Computed values

carbon in Fd-3m, No. 227, substitutional Ca by DD-RSH-CAM → (+/2+) defect level above the top of the valence band 1.07 eV, (+/2+) defect level below the bottom of the conduction band 4.49 eV, (0/+) defect level above the top of the valence band 1.78 eV, (0/+) defect level below the bottom of the conduction band 3.78 eV, (-/0) defect level above the top of the valence band 2.57 eV, (-/0) defect level below the bottom of the conduction band 2.98 eV
monoclinic hafnium oxide in P2₁/c, No. 14, Ti in an interstitial position by DD-RSH-CAM (remark: a lower state may be missing; less sure for a partly filled d or f shell; this method missed its lab check) → (2-/-) defect level above the top of the valence band 6.29 eV, (2-/-) defect level below the bottom of the conduction band 0.50 eV
tetragonal rutile tin dioxide, Er dopant on a Sn site by r²SCAN with HSE06 band edges + a polaron self-interaction correction (remark: the host's gap may be too narrow; this method missed its lab check; 4f levels left out) → (-/0) defect level above the top of the valence band 0.86 eV, (-/0) defect level below the bottom of the conduction band 1.99 eV
W on S's site in free-standing monolayer WSSe (Janus 2H) by r²SCAN+rVV10 (remark: such values missed their lab check) → (-/0) defect level above the top of the valence band 1.59 eV, (-/0) defect level below the bottom of the conduction band 0.26 eV, vacuum-referenced (0/-1) charge transition level -4.07 eV
vacancy of Pt beside a vacancy of Se in free-standing monolayer 1T-PtSe2 by rev-vdW-DF2 (remark: such values missed their lab check) → (0/+) defect level above the top of the valence band 0.13 eV, (0/+) defect level below the bottom of the conduction band 1.17 eV, vacuum-referenced (+1/0) charge transition level -5.73 eV, (-/0) defect level above the top of the valence band 1.23 eV, (-/0) defect level below the bottom of the conduction band 0.08 eV, vacuum-referenced (0/-1) charge transition level -4.64 eV
Sc_Mo in free-standing monolayer 2H-MoSe₂ by r²SCAN+rVV10 + spin-orbit coupling (remark: such values missed their lab check) → (0/+) defect level above the top of the valence band -0.27 eV, (0/+) defect level below the bottom of the conduction band 1.74 eV, vacuum-referenced (+1/0) charge transition level -5.75 eV
α-quartz silica in P3₂21, No. 154, Bi dopant on a Si site by r²SCAN with HSE06 band edges (remark: spin-orbit coupling matters here, and is left out; a charge may not be stable; an unsure finite-size correction; may be too deep; the host's gap may be too narrow; this method missed its lab check) → (3-/-) defect level above the top of the valence band 7.66 eV, (3-/-) defect level below the bottom of the conduction band 0.13 eV
isolated hafnium adatom on an unsupported 2H-MoS₂ monolayer by r²SCAN+rVV10 (remark: the same atoms are lower as another defect; such values missed their lab check) → (+/2+) defect level above the top of the valence band -0.08 eV, (+/2+) defect level below the bottom of the conduction band 1.85 eV, vacuum-referenced (+2/+1) charge transition level -6.24 eV, (0/+) defect level above the top of the valence band 0.88 eV, (0/+) defect level below the bottom of the conduction band 0.89 eV, vacuum-referenced (+1/0) charge transition level -5.28 eV
cuprous oxide in Pn-3m, No. 224, In dopant on a Cu site by G0W0 from r²SCAN + r²SCAN relaxation energies (remark: spin-orbit coupling matters here, and is left out; not converged with the cell's size; not checked against measurements) → (0/+) defect level above the top of the valence band 0.36 eV
β-silicon nitride, defect pair of a P dopant on a Si site and H in an interstitial position, total magnetic moment 0 μB for q = +2 and 1 μB for q = +1, metastable configuration at q = +1 by DFT (r2SCAN) (remark: one charge is never the lowest (negative U); the pair isn't bound at some charges; this method missed its lab check) → (+/2+) defect level above the top of the valence band 3.45 eV, (+/2+) defect level below the bottom of the conduction band 1.54 eV
α-alumina, Hf dopant on an Al site, spin state with total moment 1 μB for defect charge 0 and 0 μB for defect charge -1 by HISS (remark: this method missed its lab check) → (-/0) defect level above the top of the valence band 8.25 eV, (-/0) defect level below the bottom of the conduction band 1.19 eV
amorphous indium gallium oxide (1:2 In:Ga) with one O replaced by N, at the oxygen site whose three bonds to gallium measured 1.87, 1.88 and 2.04 Å before defect formation by DFT (r2SCAN) (remark: a learned potential made the glass; not checked against measurements, and a related check on crystals missed; one site in one model) → (-/+) defect level above the top of the valence band 1.17 eV
tetragonal PbTiO3 in P4mm, interstitial Co by r²SCAN with HSE06 band edges + a hydrogenic model with r²SCAN's band mass (remark: a lower state may be missing; less sure for a partly filled d or f shell; the host's gap is unsure) → (0/+) defect level above the top of the valence band 3.04 eV, (0/+) defect level below the bottom of the conduction band 0.01 eV
sinoite (disilicon dinitride oxide), O-site vacancy, global-minimum configuration found for each charge state by DFT (r2SCAN) (remark: not checked against measurements) → (0/2+) defect level above the top of the valence band 0.67 eV, pressure coefficient of ε(+2/0) − E_V -37 meV/GPa, pressure dependence of the (+2/0) level depth below E_C, d(E_C − E_T)/dP 103 meV/GPa
α-gallium nitride, O in an interstitial position, global-minimum configuration found for each charge state by DFT (r2SCAN) (remark: not checked against measurements) → (2-/0) defect level above the top of the valence band 2.15 eV, pressure coefficient of ε(0/-2) − E_V 0 meV/GPa, pressure dependence of the (0/-2) level depth below E_C, d(E_C − E_T)/dP 36 meV/GPa
GeSi₃ in P-4m2, No. 115, O dopant on a Ge site, alloy with an ordered atomic arrangement by hybrid DFT (HSE06) (remark: this method missed its lab check) → (-/0) defect level above the top of the valence band 0.78 eV, (-/0) defect level below the bottom of the conduction band 0.14 eV
Al₇ScN₈ in Cm, No. 8, B in an interstitial position, alloy with an ordered atomic arrangement by DD-RSH-CAM (remark: a lower state may be missing; a charge may not be stable; this method missed its lab check) → (0/+) defect level above the top of the valence band 4.92 eV, (0/+) defect level below the bottom of the conduction band 1.09 eV, (-/0) defect level above the top of the valence band 4.92 eV, (-/0) defect level below the bottom of the conduction band 1.09 eV, (2-/-) defect level above the top of the valence band 5.12 eV, (2-/-) defect level below the bottom of the conduction band 0.89 eV
cubic indium phosphide in F-43m, No. 216, Ir dopant on an In site by DD-RSH-CAM (remark: spin-orbit coupling matters here, and is left out; less sure for a partly filled d or f shell) → (+/2+) defect level above the top of the valence band 0.31 eV, (+/2+) defect level below the bottom of the conduction band 1.14 eV, (0/+) defect level above the top of the valence band 0.76 eV, (0/+) defect level below the bottom of the conduction band 0.69 eV, (-/0) defect level above the top of the valence band 1.13 eV, (-/0) defect level below the bottom of the conduction band 0.32 eV
Al₇GaN₈ in Cm, No. 8, Cd dopant on a Ga site, alloy with an ordered atomic arrangement by hybrid DFT (HSE06) (remark: a lower state may be missing; the host's gap may be too narrow; not checked against measurements) → (0/+) defect level above the top of the valence band 0.40 eV, (0/+) defect level below the bottom of the conduction band 4.83 eV, (-/0) defect level above the top of the valence band 0.96 eV, (-/0) defect level below the bottom of the conduction band 4.27 eV
one Ga interstitial in carbon-doped oxide (SiCOH) with one in four bridges being CH₂, mean of per-cell minimum-energy sites by PBEsol on r²SCAN geometries (remark: not checked against measurements; the glass is a bond-switching model) → (0/+) defect level above the top of the valence band 3.57 eV
Al₇InN₈ in Cm, No. 8, Ag dopant on an Al site, ordered alloy, Wyckoff position 2a, coordinated by 4 N at an average distance of 1.91 Å by hybrid DFT (HSE06) (remark: less sure for a partly filled d or f shell; the host's gap may be too narrow) → (2-/-) defect level above the top of the valence band 2.26 eV, (2-/-) defect level below the bottom of the conduction band 2.29 eV
HZO in Pc, No. 7, defect pair of a C dopant on an O site and H in an interstitial position, alloy with ordered site occupancies, energetically preferred defect structure taken separately for each charge by hybrid DFT (HSE06) (remark: its two charges lie on unlike sites or axes; not checked against measurements) → (3-/-) defect level above the top of the valence band 4.84 eV, pressure coefficient of ε(-1/-3) − E_V 14 meV/GPa, pressure dependence of the (-1/-3) level depth below E_C, d(E_C − E_T)/dP -3 meV/GPa
wurtzite beryllium oxide, C dopant on a Be site by DD-RSH-CAM (remark: a charge may not be stable; the host's gap may be too wide) → (2-/-) defect level above the top of the valence band 7.21 eV, (2-/-) defect level below the bottom of the conduction band 4.47 eV
zinc-blende GaAs in F-43m, P on Ga's site, net spin 1 μB at charge +1 and 0 μB at charge 0, in a metastable form at charge 0 by hybrid DFT (HSE06) (remark: the same atoms are lower as another defect) → (0/+) defect level above the top of the valence band 0.99 eV, (0/+) defect level below the bottom of the conduction band 0.35 eV
C substituting for S in free-standing monolayer 1T-PtS₂ by hybrid DFT (HSE06) (remark: such values missed their lab check) → (0/+) defect level above the top of the valence band -0.10 eV, (0/+) defect level below the bottom of the conduction band 2.79 eV, vacuum-referenced (+1/0) charge transition level -7.12 eV, (-/0) defect level above the top of the valence band 2.30 eV, (-/0) defect level below the bottom of the conduction band 0.39 eV, vacuum-referenced (0/-1) charge transition level -4.72 eV
an adatom of Pt on free-standing monolayer InSe by dielectric-dependent range-separated hybrid r²SCAN (remark: such values missed their lab check) → (0/+) defect level above the top of the valence band 0.57 eV, (0/+) defect level below the bottom of the conduction band 2.61 eV, vacuum-referenced (+1/0) charge transition level -6.38 eV, (-/0) defect level above the top of the valence band 2.82 eV, (-/0) defect level below the bottom of the conduction band 0.35 eV, vacuum-referenced (0/-1) charge transition level -4.12 eV
diamond-cubic germanium, substitutional Ir by r²SCAN with HSE06 band edges (remark: an unsure finite-size correction; spin-orbit coupling matters here, and is left out; less sure for a partly filled d or f shell; this method missed its lab check) → (0/+) defect level above the top of the valence band 0.12 eV, (0/+) defect level below the bottom of the conduction band 0.64 eV, (-/0) defect level above the top of the valence band 0.44 eV, (-/0) defect level below the bottom of the conduction band 0.32 eV
2H-tungsten disulfide in P6₃/mmc, No. 194, Zn dopant on a W site by DD-RSH-CAM (remark: a lower state may be missing) → (-/0) defect level above the top of the valence band 0.27 eV, (-/0) defect level below the bottom of the conduction band 1.35 eV, (2-/-) defect level above the top of the valence band 1.08 eV, (2-/-) defect level below the bottom of the conduction band 0.54 eV
diamond cubic Si in Fd-3m, interstitial Nb, in its lowest form at each charge by hybrid DFT (HSE06) (remark: the spin is unsure) → (0/+) defect level above the top of the valence band 0.58 eV, pressure coefficient of ε(+1/0) − E_V -16 meV/GPa, pressure dependence of the (+1/0) level depth below E_C, d(E_C − E_T)/dP -2 meV/GPa [experimental value: Si (Fd-3m): defect level above the valence band 0.62 eV (for Nb, donor, interstitial)]
ZnTe in F-43m, P on Te's site by DD-RSH-CAM + a hydrogenic model with r²SCAN's band mass (remark: spin-orbit coupling matters here, and is left out; this method missed its lab check) → (-/0) defect level above the top of the valence band 0.07 eV, (-/0) defect level below the bottom of the conduction band 2.73 eV [experimental value: ZnTe (F-43m): defect level above the valence band 63.5 meV (for P, acceptor)]
B-tantalum pentoxide, Ce dopant on a Ta site by G0W0 from r²SCAN + r²SCAN relaxation energies (remark: less sure for a partly filled d or f shell; the host's gap is unsure; not converged with the cell's size; not checked against measurements) → (2-/-) defect level above the top of the valence band 3.97 eV
zinc-blende SiGe, defect pair of a C dopant on a Si site and a Si-site vacancy, chemically ordered alloy, total spin moment of 1 μ_B in the +1 charge state and 0 μ_B in the 0 charge state by DFT (r2SCAN) (remark: the same atoms are lower as another defect; the spin is unsure; may be a broken-symmetry spin state; one charge would lose its carrier to a band; this method missed its lab check) → (0/+) defect level above the top of the valence band -0.05 eV, (0/+) defect level below the bottom of the conduction band 0.82 eV